Computed values

Within LDA, a neutral vacant aluminum site (Va(Al)) in monoclinic Al2Ca6O (space group No. 12) (supercell of 36 atoms) is found to have a near-Fermi-level density of states (DOS, window half-width ≈ 0.4 eV) of 0.699 states/eV per atom.